compound, space group, functional, shear modulus [GPa], Young's modulus [GPa], Poisson ratio, density [g/cm³], hydrostatic bulk modulus [GPa], universal anisotropy index
Y2Ag3SbSe6, C2/m, r²SCAN, 18.5, 50.5, 0.36, 6.31, 60.4, 1.3